HSE06 on r2SCAN geometries run on InGaZnO₄ (amorphous), H atom (neighbours Zn at 1.59 Å (which has 3 O), In at 1.93 Å (5 O); nearest O at 2.67 and 2.70 Å) at interstitial H (charge -1; as H on metal; nearest metals Zn at 1.6 Å, In at 1.9 Å, Zn at 2.6 Å, Ga at 3.0 Å and In at 3.3 Å) (remark: such values missed their lab check, which had only other elements; a learned potential made the glass; usually not the lowest form at this charge) finished: electric quadrupole coupling constant C_Q of the ²H nucleus = 0.079 MHz, EFG asymmetry parameter η = 0.18
ωB97M-V/SMD//B3LYP-D4 run on HF₂⁻-induced splitting of Ge(OH)₃-SnH₃ (GeSn model cluster) at its Ge–Sn bond under aqueous conditions, extra explicit waters: 3, etchant: 1 M, mechanism: associative (remark: this method missed its lab check) finished: ΔG(INT3) vs. separated reactants (bond broken, new group on the center, 25 °C) = 86.4 kJ/mol, Gibbs free energy of the fourth transition state (2 H transfers) relative to the separated reactants at 25 °C = 95.8 kJ/mol, ΔG of the product complex vs. separated reactants (25 °C) = -3.0 kJ/mol
PBE0-D3(BJ) run on gas-phase reaction CrCl4 → CrCl3 + Cl finished: reaction enthalpy for bond cleavage at 298 K = 234.5 kJ/mol, ΔS_rxn at 298 K and 1 bar = 146 J/(mol K)
RPBE-D3//r2SCAN+rVV10 run on Mo(CO)₆ at the mono-H-terminated Si(111) surface, one H per topmost Si, associative (non-dissociative) adsorption at 0.87 nm⁻² (remark: not checked against measurements) finished: adsorption energy, defined as E(adsorbate/surface) − E(surface) − E(free adsorbate) = -0.32 eV
PBE0-D3(BJ) on r2SCAN+rVV10 geometries run on amorphous phase of ZrO₂, one H2O molecule (remark: not checked against measurements; a learned potential made the glass; for the intact gas, which may also react with the glass) finished: insertion energy at the most favorable site (from the gas phase, negative when bound, median across 5 cells) = -0.86 eV
LAK run on CaPdIn [Pnma], r2SCAN structure, axes b < a < c finished: areal ballistic conductance for transport normal to the (111) plane = 0.509 ×10¹⁵ S/m²
r2SCAN meta-GGA run on silicon carbide [F4̄3m], under (111)[11̄0] shear, all other stress components relaxed (remark: not checked against measurements) finished: engineering shear strain γm corresponding to the stress maximum = 35 %
r2SCAN+rVV10 run on HF/hydroxylated m-HfO₂(001), θ(HF) = 7.6 nm⁻², bridging OH before adsorption 7.6 nm⁻², removal of one surface atom as HfF4(g), cell area 1.05 nm² (remark: not checked against measurements; a rebuilt layer, which a real surface needn't reach; an upper bound) finished: energy required for removal at the least strongly held site found, any ligands being taken from the surface = 6.20 eV
rev-vdW-DF2 run on CCHCHCCHO(a) → CHCCHCHC(a) + O(a) on the Rh(211) facet (remark: this method missed its lab check) finished: activation energy from the adsorbed reactant = 0.82 eV
r2SCAN+rVV10 run on amorphous SiO2 with 4.1 OH per nm², band of the bend of OH bonded to Si (mixed with the Si-O stretch of OH bonded to Si; motion of the slab's own bonds; the 4th highest in wavenumber of 4 such; one mode per cell) at the reacting site before the step O-H* + SiMe2(NMe2)2 → O-SiMe(NMe2)2* + CH4, 1.5 nm² cell (remark: such values missed their lab check in r2SCAN+rVV10; one small patch, and a learned potential made the glass; less sure, as it couples to atoms that were held) finished: wave number (harmonic) = 832 cm⁻¹
r2SCAN+rVV10 run on iPrOH adsorbed on bare α-MoO3(010), associative (non-dissociative) adsorption at 0.77 nm⁻² finished: deformation energy of the surface = 0.05 eV, E_def(adsorbate) = 0.02 eV, interaction energy between the deformed adsorbate and the deformed surface = -0.57 eV, change in nonlocal dispersion energy on adsorption = -0.26 eV
r2SCAN meta-GGA run on N at the Σ7 (21-30)[0001] symmetric tilt grain boundary in hcp Ru, one solute atom per 0.61 nm² (remark: this method missed its lab check) finished: ΔE_seg for the lowest-energy segregation site, bulk Ru interstitial reference (negative = attractive) = -1.74 eV
PBE0-D3(BJ)//ωB97X-D3(BJ) run on gas-phase dissociative ionization e⁻ + AlCl(NHtBu) → Al(NHtBu) + Cl⁺ + 2 e⁻ (remark: not checked against measurements) finished: thermochemical threshold Eth(0 K) = 16.43 eV
ωB97M-V/SMD//B3LYP-D4 with 12 explicit outer waters run on aqueous ligand substitution [HfCl(OH)₃(H₂O)₂] + H⁺ + Cl⁻ → [HfCl₂(OH)₂(H₂O)₂] + H₂O (remark: not checked against measurements, and ωB97M-V/SMD's mean absolute error on binding constants is 1.8 log units) finished: log10 equilibrium constant (25 °C) = -0.4, ΔG°_rxn(25 °C) = 2.4 kJ/mol
r2SCAN meta-GGA run on amorphous In-Ga-Zn oxide (In:Ga:Zn = 1:1:2), 18 In atoms, defect-free, quenched sample 1 (remark: not checked against measurements; a learned potential made the glass) finished: mean initial-state 1s binding energy of the 5 In atoms bound to 5 O minus that of all In atoms = 0.01 eV, mean initial-state 1s binding energy of the 11 In atoms bound to 6 O minus that of all In atoms = -0.08 eV
RPBE//rev-vdW-DF2 run on NH₃* dissociation to NH₂* and H* on Ir(111) with 1.2 preadsorbed methylcyclopentadienyl groups per nm², A = 1.61 nm² (remark: any barrier to entering the layer is left out) finished: transition-state energy referenced to the vapor-phase reactant = 0.79 eV